First-principles data

formula & case & theory & remark & quadrupole coupling C_Q of ¹⁷O [MHz] & field-gradient asymmetry η \\
\hline
amorphous InGaZnO$_{4}$ (a-InGaZnO$_{4}$) & O atom (bonded to 4 In; 2.92 Å from the defect) at an O vacancy holding two H (charge 0; as two H on metals; the missing O was bonded to 3 In and 1 Zn; nearest metals In at 2.1 Å, In at 2.3 Å, Zn at 2.3 Å, In at 2.4 Å and Zn at 2.9 Å) & DFT (r2SCAN) & such values missed their lab check; a learned potential made the glass; includes a lasting rearrangement of the glass & 2.48 & 0.69 \\